First-principles data

* amorphous InGaZnO4 of low density (4.75 g/cm³), O atom (bonded to 2 In and 1 Zn; 2.83 Å from the defect) at interstitial H (charge -1; as H on metal; nearest metals Ga at 1.6 Å, In at 2.9 Å, Zn at 2.9 Å, In at 3.1 Å and Zn at 3.1 Å): r²SCAN (remark: such values missed their lab check; a learned potential made the glass; the structure isn't a minimum in HSE06; usually not the lowest form at this charge; includes a lasting rearrangement of the glass) oxygen-17 quadrupolar coupling C_Q 5.24 MHz, electric-field-gradient (EFG) asymmetry η 0.35